DFT results

Formula; Case; Method; Remark; C_Q (e²qQ/h) of ⁶⁷Zn [MHz]
InGaZnO4 in a low-density amorphous state at 4.75 g/cm³; "Zn atom (bonded to 4 O; 3.84 Å from the defect) at an O vacancy (charge 0; the missing O was bonded to 1 In and 2 Ga; nearest metals In at 1.6 Å, Ga at 1.6 Å, Ga at 2.5 Å, Ga at 3.3 Å and Ga at 3.6 Å)"; LAK on r²SCAN geometries; "such values missed their lab check; a learned potential made the glass; includes a lasting rearrangement of the glass"; 32.1